Calculations on gamma-molybdenum monocarbide (P-6m2) with RPBE yield a lowest optical phonon at the zone centre (negative if imaginary) of 516.3 cm⁻¹. With PET-OMat-S (machine-learned potential), we obtain for germanium diselenide (GeSe2) (I-42d) (+1.5% axial strain in the [001] direction) a lowest optical phonon at the zone centre (negative if imaginary) of 46.73 cm⁻¹.